With r²SCAN+rVV10 on rescaled rev-vdW-DF2 geometries, we obtain for a single Rh-for-Si substitution 0.6 Å under the mixed Co–Si termination of CoSi(100) (remark: the same calculation in rev-vdW-DF2 missed its lab check on pure metals; the slab may have a lower magnetic state) a ΔE_seg (this site minus the equivalent site at 4.4 Å depth) of -0.58 eV.